First-principles data

r2SCAN+rVV10 predicts that Hf0.5Zr0.5O2:Al,W (12.5 and 6.25 cat%, respectively) in the monoclinic P21/c phase (fully relaxed, single Hf13Zr13Al4W2O64 SQS) has a monoclinic angle β of 98.6 ° and a volume/cation of 33.92 Å3.

r2SCAN+rVV10 predicts that Hf0.75Zr0.25O2 with the monoclinic P21/c structure, Sr acceptors on 3.12% of the cation sublattice, O-site vacancies (1.56%) providing charge compensation (fully relaxed, single Hf23Zr8SrO63 SQS) has a monoclinic angle β of 99.1 ° and a volume/cation of 34.69 Å3.

r2SCAN+rVV10 predicts that HfO2 with the monoclinic P21/c structure, Sc acceptors on 6.25% of the cation sublattice, O-site vacancies (1.56%) providing charge compensation (fully relaxed, single Hf30Sc2O63 SQS) has a monoclinic angle β of 99.3 ° and a volume/cation of 34.26 Å3.

r2SCAN+rVV10 gives ZrO2:Ca,Mo (3.12 and 3.12 cat%, respectively) in the monoclinic P21/c phase (fully relaxed, single Zr30CaMoO64 SQS) a monoclinic angle β of 99.1 ° and a volume/cation of 35.00 Å3.

r2SCAN+rVV10 predicts that HfO2 with the monoclinic P21/c structure, Ca acceptors on 3.12% of the cation sublattice, O-site vacancies (1.56%) providing charge compensation (in-plane cell vectors of the polar phase's (001) plane scaled by -2% biaxial strain, own orientation of lowest energy, one special quasi-random Hf31CaO63 cell) has a monoclinic angle β of 98.0 °, a volume/cation of 33.40 Å3 and a mean in-plane stress (tensile positive) of -10.0 GPa.

r2SCAN+rVV10 predicts that monoclinic (P21/c) Hf0.5Zr0.5O2 with uncompensated vacancies on 1.56% of the O sites (clamped to the polar phase's (001) plane at +2% biaxial strain, in its own lowest orientation, one quasi-random Hf16Zr16O63 cell) has a monoclinic angle β of 99.6 °, a volume/cation of 34.83 Å3 and a mean in-plane stress (tensile positive) of 0.0 GPa.

r2SCAN+rVV10 predicts that ZrO2 with the monoclinic P21/c structure, Sc acceptors on 6.25% of the cation sublattice, O-site vacancies (1.56%) providing charge compensation (in-plane cell vectors of the polar phase's (001) plane scaled by +1% biaxial strain, own orientation of lowest energy, one special quasi-random Zr30Sc2O63 cell) has a monoclinic angle β of 99.0 °, a volume/cation of 35.17 Å3 and a mean in-plane stress (tensile positive) of 3.1 GPa.

r2SCAN+rVV10 predicts that molybdenum-doped monoclinic HfO2, S.G. P21/c, cation-site fractions 12.5% Mo and 6.25% compensating vacancies (fully relaxed, single Hf26Mo4O64 SQS) has a monoclinic angle β of 98.9 ° and a volume/cation of 33.99 Å3.